Computed values

Compound	Symmetry	Case	Functional	Remark	Result	experiment
intermetallic Na6ZnAl2	C2/m	-	PBE	-	ΔHf 0.10 eV/atom	-
TaS2	-	sheet, two layers, parallel, S over Ta	LDA	-	E_vac − EF 5.33 eV	-
HLaO2	P2_1/m	-	PBE	-	ΔHf -2.55 eV/atom	-
Sb2Se3	-	sheet, 180°-twisted bilayer, Se-on-Se stacking	PBE+D3(BJ)	-	CBM depth below vacuum 4.82 eV	-
SSeZr	-	sheet, two monolayers stacked with a 180° twist, sulfur above selenium	HSE06@PBE	-	calculated direct gap Eg,dir 2.198 eV	-
Ge2MoSi2Zr	Amm2	-	r2SCAN	-	ΔHf -0.22 eV/atom	-
intermetallic PdFePtNi	Pmmm	-	revPBE	-	density of states within about 0.4 eV of the Fermi energy 0.903 states/eV per atom; spin polarization near the Fermi level -53.71 %; maximum site-projected spin moment 3.224 Bohr magnetons	-
V2TaNbO8	P-4m2	2 + 2 superlattice	PBEsol	-	ΔHf -2.60 eV/atom	-
palladium platinum germanide (PdPtGe2)	Pmc2_1	-	MACE-MPA-0 (machine-learned potential)	-	ΔHf -0.48 eV/atom	-
CdSnNP	P3m1	-	PBEsol	-	calculated band-gap energy 0.00 eV	-
gallium selenide (GaSe)	-	sheet, bilayer, one layer rotated by 180°, Se at the hollow site	PBEsol+D3(BJ)	-	CBM depth below vacuum 4.15 eV	-
CsHfLaO6Zr	Amm2	superlattice period 2 + 2	r2SCAN	-	ΔHf -3.45 eV/atom	-
AsBi2Ga4P	Cm	-	PET-OMat-S (machine-learned potential)	-	V/N 27.8 Å³/atom	-
GePt2Si	Pmn2_1	-	revPBE	-	density of states within about 0.4 eV of the Fermi energy 0.266 states/eV per atom	-
SeTeW	-	sheet, bilayer, one layer rotated by 180°, Te at the hollow site	vdW-DF	doubtful	CBM depth below vacuum 4.75 eV	-
cadmium chloride (CdCl2)	-	sheet, two monolayers stacked with a 180° twist, chlorine above cadmium	rev-vdW-DF2	-	bilayer E_bind per unit area 0.182 J/m2	-
C2GeSn	P-4m2	-	WC	-	V/N 13.9 Å³/atom	-
Pb2SSe2Sn2Te	P4/mmm	superlattice period 2 + 2	SevenNet-l3i5 (machine-learned potential)	-	ΔHf -0.42 eV/atom	-
zincblende GeSi	-	superlattice period 1 + 1	r2SCAN	-	calculated band-gap energy 0.77 eV	Si0.5Ge0.5 (alloy, amorphous): optical gap 1.45 eV (film, hydrogenated a-Si,Ge:H, about 50 at.% Ge, glow discharge, Tauc plot)
SnSSe	I212121	-	PBE	-	V/N 32.7 Å³/atom	-
intermetallic CrMoNi6	Pmm2	superlattice period 1 + 1	PBE	-	V/N 11.5 Å³/atom	-
intermetallic Ba2AgAuBi2	P-3m1	superlattice period 2 + 2	PET-OMAD-S (machine-learned potential)	-	V/N 31.9 Å³/atom	-
Ni2In-type GeMnNi	-	-	r2SCAN	-	calculated band-gap energy 0.00 eV	-
scandium indium nitride (Sc2InN3)	Immm	-	PBE	-	calculated band-gap energy 1.14 eV	-
intermetallic WMo3	P4/mmm	-	PBE	-	density of states within about 0.4 eV of the Fermi energy 0.595 states/eV per atom	-
intermetallic MnFeNi	I4mm	-	LDA	doubtful	net magnetization 0.19 μ_B/atom	-
hafnium zirconium molybdenum nitride (HfZrMo2N4)	P-6m2	superlattice period 1 + 1	WC	doubtful: it includes the strain energy of another functional's geometry	ΔHf -1.09 eV/atom	-
SeTeZn2	P3m1	-	PBEsol	-	Debye temperature from elastic wave velocities 242.7 K	-
InSbSe2Te	-	sheet, two monolayers stacked with a 180° twist, tellurium above selenium	PBE+D4+SOC	doubtful	CBM depth below vacuum 5.51 eV	-
CdMnN2P2Sn2	P3m1	superlattice period 1 + 1	PBEsol	-	density of states within about 0.4 eV of the Fermi energy 0.445 states/eV per atom; spin polarization near the Fermi level -0.38 %; maximum site-projected spin moment 1.929 Bohr magnetons	-
intermetallic CoAg	P-6m2	-	EAM (force field)	-	V/N 14.3 Å³/atom	-
MoReS2TeSe	Pm	2 + 2 superlattice	LDA	-	density of states within about 0.4 eV of the Fermi energy 0.417 states/eV per atom	-